DFT results

RPBE predicts that strontium zirconium selenide (SrZrSe3) [Pnma] (compare: mixture) has a GGA-RPBE energy gap of 0.38 eV.

RPBE gives YCoGa [Pnma] (compare: mixture) a GGA-RPBE energy gap of 0.00 eV.